| Crystal | Symmetry | System | Functional | Surface energy γ [J/m^2] |
|---|---|---|---|---|
| Gd3MgO | Pm-3m | (221) facet | r2SCAN+rVV10 | 1.17 |
| Nb3Al2 | P4/mbm | (110) facet | r2SCAN | 2.56 |
| La5Pb2As | Pbam | (201) facet | r2SCAN+rVV10 | 0.88 |
| AlB2-type VB2 | - | (10-11) facet | r2SCAN | 2.15 |